1. RbAgB$_{2}$Se$_{4}$ [P2/m, monoclinic]: r2SCAN+rVV10 total magnetic moment per atom 0.00 μB/atom
2. Li$_{4}$MnO$_{3}$ [Imm2, orthorhombic]: DFT-r2SCAN maximum magnetic moment on an individual atom 3.77 μB, μ_0M_s 0.00 T, magnetic energy difference ΔE = E$_{other}$ − E$_{FM}$ (lowest-energy other order) -136 meV per magnetic atom
3. LiPbBr$_{3}$ [Cmcm, orthorhombic]: DFT-r2SCAN E$_{form}$ -1.33 eV/atom
4. ThN$_{2}$ [C2/c, monoclinic]: DFT-r2SCAN computed band gap 0.30 eV
5. RbGeI$_{3}$ [Pnma, orthorhombic]: r2SCAN+rVV10 total magnetic moment per atom 0.00 μB/atom
6. VNiP [Pnma, orthorhombic]: DFT-r2SCAN computed band gap 0.00 eV
7. LuYO3 [Cm]: DFT-r2SCAN V/N 13.3 Å3/atom
8. CsErCdTe$_{3}$ [Cmcm, orthorhombic]: DFT-HSE06 (remark: 4f levels left out) computed band gap 2.27 eV